Calculated properties

crystal & space group & case & functional & remark & result \\
\hline
CaGa₂Pd₄Y & P6̄m2 & neutral Ca vacancy, pure-element reservoirs, 32-atom supercell & SevenNet-l3i5 (machine-learned potential) & - & formation energy 2.84 eV \\
Na2SrThTe4 & P2/m & Cl substituting for Te (next to 3 Na, 1 Sr and 2 Th), 1 in 16 & PBEsol & doubtful & total spin moment per cell 0.111 Bohr magnetons; largest local magnetic moment (spin contribution) 0.024 Bohr magnetons \\
Ca₂Ga₄Ge₄LaY & C2/m & - & PBEsol & - & electronic DOS in a window of about ±0.4 eV centered on the Fermi energy 0.355 states/eV per atom \\
ScTaRuFe & F-43m & - & PET-OMat-S (machine-learned potential) & - & bulk modulus B 182 GPa \\
LaIr2GeSi & I4mm & (100) surface, 12.4 Å film & HISS & doubtful: it includes the strain energy of another functional's geometry & surface formation energy 1.84 J/m2 \\
ClSTl₃ & C2/m & neutral Tl vacancy (next to 3 Cl and 1 S), pure-element reservoirs, 30-atom supercell & r2SCAN+rVV10 & - & formation energy 0.97 eV \\
GeHf₂Si₂TiZr₃ & Amm2 & - & r²SCAN & - & formation energy -0.78 eV per atom \\
Ba2Al7Ge & P-4m2 & Pb substituting for Al (site 3 of 5), 1 in 28 & PBEsol & - & ΔE_sub 0.23 eV \\